DFT results

trigonal Ag₅PdSn₂(11-20) (P3m1, No. 156), film thickness 6.1 Å; PBEsol; surface energy: 0.72 J m-2
rhombohedral N₃Y₄(11-20) (R-3m, No. 166), film thickness 3.5 Å; r2SCAN+D3(BJ)-ATM (remark: doubtful: it includes the strain energy of another functional's geometry); surface energy: 1.31 J m-2
Bi5Se8 (F-43m), (001) surface, 11.9 Å film; r2SCAN+D4+SOC (remark: doubtful: it includes the strain energy of another functional's geometry); surface energy: 0.22 J m-2
tetragonal Pt₂Th(100) (I4/mmm, No. 139), film thickness 4.1 Å; PET-OMat-S (machine-learned potential); surface energy: 1.34 J m-2
monoclinic Al₃Ga₂Zr(001) (C2/c, No. 15), film thickness 7.8 Å; PBEsol; surface energy: 0.93 J m-2
trigonal Ba₂F₆Mg(10-10) (P-3m1, No. 164), film thickness 14.9 Å; optB88-vdW (remark: doubtful: it includes the strain energy of another functional's geometry); surface energy: 0.90 J m-2
tetragonal Mo₃NbW(100) (I4mm, No. 107), film thickness 7.9 Å; PBEsol; surface energy: 3.70 J m-2
hexagonal AlSb₂Y₆(10-10) (P-62m, No. 189), film thickness 14.1 Å; HSE06 (remark: doubtful: it includes the strain energy of another functional's geometry); surface energy: 0.84 J m-2
hexagonal HfMoN₂(11-20) (P-6m2, No. 187), film thickness 5.9 Å; PBEsol; surface energy: 2.46 J m-2
monoclinic Au₃NiPd₂Sn₆(110) (C2/m, No. 12), film thickness 4.0 Å; HSE06 (remark: doubtful: it includes the strain energy of another functional's geometry); surface energy: 0.81 J m-2
trigonal Cd₂HgMgTe₄(11-20) (P3m1, No. 156), film thickness 11.5 Å; r²SCAN; surface energy: 0.23 J m-2
monoclinic Ca₄S₅Sr(100) (C2/m, No. 12), film thickness 11.6 Å; HISS (remark: doubtful: it includes the strain energy of another functional's geometry); surface energy: 1.33 J m-2
trigonal GaN₂Y(11-20) (P3m1, No. 156), film thickness 3.5 Å; r²SCAN; surface energy: 0.93 J m-2
SrPdRuGe2 (I-4m2), (100) surface, 6.3 Å film; optB88-vdW (remark: doubtful: it includes the strain energy of another functional's geometry); surface energy: 1.32 J m-2
YNbSi (I4/mmm), (100) surface, 7.9 Å film; HISS (remark: doubtful: it includes the strain energy of another functional's geometry); surface energy: 2.00 J m-2
triclinic Ga₂Mg₅Rh₄(001) (P-1, No. 2), film thickness 7.5 Å; PBEsol; surface energy: 1.72 J m-2
CaSc4Ni5 (P4/mmm), (110) surface, 9.0 Å film; BEEF-vdW (remark: doubtful: it includes the strain energy of another functional's geometry); surface energy: 1.20 J m-2
tetragonal Pt₈Ti(100) (I4/mmm, No. 139), film thickness 4.1 Å; MEAM (force field); surface energy: 2.23 J m-2
SrBiO2Br (P21/m), (010) surface, 8.5 Å film; HSE06; surface energy: 0.43 J m-2
CdZn4Se4Te (I-4m2), (100) surface, 4.1 Å film; PET-OMAD-S (machine-learned potential); surface energy: 0.30 J m-2
tetragonal Ag₅Mg₄Sn(110) (P4/mmm, No. 123), film thickness 7.2 Å; HSE06 (remark: doubtful: it includes the strain energy of another functional's geometry); surface energy: 0.70 J m-2
tetragonal Al₂CoRu₂(001) (I4/mmm, No. 139), film thickness 14.0 Å; HISS (remark: doubtful: it includes the strain energy of another functional's geometry); surface energy: 1.30 J m-2
tetragonal SSiY₂(101) (I4₁/amd, No. 141), film thickness 10.1 Å; optB88-vdW (remark: doubtful: it includes the strain energy of another functional's geometry); surface energy: 1.45 J m-2
rhombohedral BiIn₅(10-10) (R32, No. 155), film thickness 6.6 Å; r2SCAN+SOC (remark: doubtful: it includes the strain energy of another functional's geometry); surface energy: 0.28 J m-2
orthorhombic InNi₂Sn₂(100) (Pmmn, No. 59), film thickness 8.8 Å; r²SCAN; surface energy: 0.73 J m-2
tetragonal InLa₂Pt₂(100) (P4/mbm, No. 127), film thickness 3.9 Å; PET-MAD-S 1.6 (machine-learned potential); surface energy: 1.15 J m-2
rhombohedral BrSbSr₂(11-20) (R-3m, No. 166), film thickness 11.9 Å; PET-MAD-S 1.6 (machine-learned potential); surface energy: 0.63 J m-2
Nb5WMo4 (P4/mmm), (101) surface, 9.4 Å film; HSE06 (remark: doubtful: it includes the strain energy of another functional's geometry); surface energy: 3.28 J m-2
tetragonal NbNi₂(001) (I4/mmm, No. 139), film thickness 7.8 Å; MACE-MPA-0 (machine-learned potential); surface energy: 2.31 J m-2
tetragonal Al₄GaN₅(110) (I4/m, No. 87), film thickness 4.6 Å; r²SCAN; surface energy: 2.66 J m-2
FeCo3Pd2 (P3m1), (11-20) surface, 3.9 Å film; r²SCAN; surface energy: 1.98 J m-2
TaPt2Ni (Pmmn), (100) surface, 8.8 Å film; EAM (force field); surface energy: 2.05 J m-2